Simulation summary

[PBEsol+DMFT] Cr2TeO6 (space group P42/mnm), (001) surface, 4.6 Å film: long-time d-shell moment in the paramagnet (maximum over sites) = 2.898 μB, maximum instantaneous local moment of a d shell = 3.036 μB
[r2SCAN+D3(BJ)] TiSi2C3 (space group Cm, #8), Ga_Si (site 1 of 4), 1 of 16 replaced: substitution energy E_sub = 2.4 eV
[B3PW91] BaO6Cl2 (space group Fdd2, #43), Se_Cl, 1 of 8 replaced: theoretical largest energy gap near the Fermi level = 4.800 eV, theoretical electronic gap between occupied and empty levels = 2.643 eV, net spin magnetic moment per cell = 1 μB, largest local spin magnetic moment μ_spin = 0.219 μB
[r2SCAN-L] Zn6TiMg (space group P4/mmm, #123), Mg_Ti⁰, relative to the pure elements, supercell of 32 atoms (remark: doubtful: it includes the strain energy of another functional's geometry): energy of formation = 0.6 eV
[r²SCAN] double perovskite ReCoBa2O6, Cd_Co, 1 of 4 replaced (remark: not the ground state): net spin magnetic moment per cell = 5 μB, largest local spin magnetic moment μ_spin = 2.426 μB
[r2SCAN-L] ZrNbAl4 (space group F-43m), neutral Al vacancy, 24-atom cell: average DOS within approximately ±0.4 eV of the Fermi level = 0.317 states/eV per atom
[N12-SX] AlGaBP3 (space group P3m1, #156): theoretical largest energy gap near the Fermi level = 1.781 eV, theoretical electronic gap between occupied and empty levels = 1.781 eV
[HSE] MgAgF4 (space group P21/c), (001) surface, 13.5 Å film: theoretical electronic band gap = 0.0 eV
[HISS] Nb5Ta6(100) (space group C2/m, #12), 17.6 Å thick: theoretical electronic band gap = 0.0 eV
[optB88-vdW] AlGa4As5(100) (space group Imm2, #44), 8.1 Å thick: ionisation energy = 5.1 eV
[r²SCAN] AlIr2HfSr (space group I-4m2, #119), V_Sr⁰, relative to the pure elements, supercell of 25 atoms: energy of formation = 3.4 eV
[HSE] Ni2ScP2 (space group P-3m1, #164), P_i⁰, cell size N_atoms = 30: average DOS within approximately ±0.4 eV of the Fermi level = 0.444 states/eV per atom
[HISS+SOC] ScAlO3, (010) film, about 8 Å thick (on the ordered crystal's own axes), with In for the outermost Sc: theoretical E_g^dir = 3.939 eV
[DFT-LDA] AgZnPO4 (space group I-4), (100) surface, 10.2 Å film (remark: doubtful: it includes the strain energy of another functional's geometry): surface energy per unit area = 0.7 J m⁻²
[GGA-PBEsol] MgSnSb2 (space group I-42d), Si substituting for Sn, 1 in 10: theoretical largest energy gap near the Fermi level = 0.401 eV, theoretical electronic gap between occupied and empty levels = 0.401 eV
[r2SCAN+D3(BJ)-ATM] HfGe4SiN8 (space group R3m, #160), O_N (next to 1 Si), 1 of 32 replaced: substitution energy E_sub = -1.9 eV
[HLE17] AcCsS2(11-20) (space group R-3m, #166), 11.1 Å thick: ionisation energy = 4.9 eV
[r2SCAN+SOC] AlZn4Pt2Si(11-20) (space group P-6m2, #187), 10.4 Å thick (remark: doubtful: it includes the strain energy of another functional's geometry): surface energy per unit area = 1.3 J m⁻²
[r2SCAN0] Be2Hg5Cd3S2Te8 (space group Pm, #6) (remark: doubtful: it includes the strain energy of another functional's geometry): excess enthalpy over a mechanical mixture of R3m Cd4BeSTe4 and R3m Hg4BeSTe4 = -4.965 meV per atom
[GGA-PBEsol] CoNi5 (space group P4/mmm), (110) surface, 6.9 Å film: surface energy per unit area = 2.7 J m⁻²
[HSE] HgCd3Se2Te2 (space group Amm2, #38): theoretical largest energy gap near the Fermi level = 0.820 eV, theoretical electronic gap between occupied and empty levels = 0.820 eV
[r²SCAN] Cu9Ag(100) (space group C2/m, #12), 16.2 Å thick: average nearest-neighbor distance = 2.487 Å, vertical distance between the film's topmost and bottommost nuclei = 15.28 Å, min. internuclear distance = 2.409 Å
[GGA-PBEsol] MoW6Ta5 (space group Immm, #71): bulk modulus B_0 = 271 GPa
[HSE] Sn6AuPdSb2, (100)-oriented film, film thickness ~12 Å, plane indexed on the ordered lattice: average DOS within approximately ±0.2 eV of the Fermi level = 0.344 states/eV per atom
[LAK] Cr3Si-type V3Ge, Mo_V, 16.7% Mo-doped: average DOS within approximately ±0.4 eV of the Fermi level = 0.987 states/eV per atom
[r²SCAN] Co7PdSi2Ge2 (space group Pm, #6): lattice constant a = 5.063 Å, cell parameter along the b axis = 3.789 Å, c = 7.136 Å
[HSE] Pt2NiZn (space group I4/mmm), (100) surface, 9.7 Å film: average DOS within approximately ±0.2 eV of the Fermi level = 0.256 states/eV per atom, spin polarization P close to the Fermi level = -11.59 %, largest local spin magnetic moment μ_spin = 1.446 μB
[GGA-PBEsol] KCsC2(010) (space group Pnma, #62), 14.6 Å thick: ionisation energy = 3.4 eV
[r²SCAN] Ag2LaO4 (space group I41/a, #88), He_i⁰, cell size N_atoms = 28: average DOS within approximately ±0.4 eV of the Fermi level = 0.442 states/eV per atom
[r²SCAN] Sc2O (space group I41/amd): lattice constant a = 4.370 Å, c = 9.744 Å, D_calc = 3.781 g cm⁻³, average nearest-neighbor distance = 2.192 Å, min. internuclear distance = 2.192 Å
[GGA-PBEsol] Ni2FeMn(110) (space group Pmmm, #47), 4.0 Å thick (remark: not the ground state; doubtful: the cells may differ in a second way, such as a distortion that only some of them made, so their differences needn't come from the stated change): WF = 4.7 eV
[HSE] Zr4N3 (space group I4/mmm, #139) (remark: doubtful: it includes the strain energy of another functional's geometry): heat of formation = -1.6 eV per atom